Within r²SCAN with HSE06 band edges, Al on Ti's site in Sr5Ti2N6 [C2/c] is found to have a free-to-bound emission linewidth at 300 K (electron capture in charge state 0) of 0.42 eV.

Within r²SCAN, carbon on the boron site paired with oxygen on the nitrogen site in cubic BN (boron nitride) [No. 216] (remark: C_B–O_N(-3) has rearranged away from the named sites; some electrons of C_B–O_N(-3) may be the host's own) is found to have a metastable (2-/3-) CTL above the VBM of 5.06 eV.